r²SCAN run on Fe5Ga2Si (I4/mmm), (101) surface finished: surface energy σ = 1.79 J/m^2
r2SCAN+U+rVV10 run on Nb3MoO8 (Cm, #8), (40-1) surface (remark: may be polar) finished: surface energy σ = 1.05 J/m^2
r²SCAN run on Ti3Co2 (P4/mmm, #123), (111) surface finished: surface energy σ = 2.30 J/m^2
r2SCAN+rVV10 run on CsI2 (I4/mmm), (100) surface finished: surface energy σ = 0.19 J/m^2
r²SCAN run on BiNi2InO6 (R3), (01-12) surface finished: surface energy σ = 1.04 J/m^2
r2SCAN+rVV10 run on SiC6P2H18Cl4 (P21/c, #14), (102) surface finished: surface energy σ = 0.14 J/m^2
r²SCAN run on Ca3Cu2Al7 (R-3m, #166), (01-12) surface finished: surface energy σ = 1.07 J/m^2
r²SCAN run on MgPd6Sn (P4/mmm, #123), (201) surface finished: surface energy σ = 1.27 J/m^2
r2SCAN+U+rVV10 run on CrTi2O6 (P-31m, #162), (0001) surface finished: surface energy σ = 0.85 J/m^2
r2SCAN+rVV10 run on Mg2Sn2AsP3 (C2), (201) surface finished: surface energy σ = 0.93 J/m^2
r2SCAN+rVV10 run on Th2Mg3Cd (P63/mmc, #194), (21-30) surface finished: surface energy σ = 1.24 J/m^2
r²SCAN run on SrAcRh (Pnma, #62), (201) surface finished: surface energy σ = 0.53 J/m^2
r²SCAN run on Sc2Si2O7 (P-1), (10-2) surface finished: surface energy σ = 0.98 J/m^2
r²SCAN run on Zr3Tc2Tl (P-3m1, #164), (10-10) surface finished: surface energy σ = 1.84 J/m^2
r2SCAN+rVV10 run on Al7Si16AsO48 (P1, #1), (010) surface finished: surface energy σ = 0.13 J/m^2
r²SCAN run on Nb6Mo5Os (Immm), (110) surface finished: surface energy σ = 3.12 J/m^2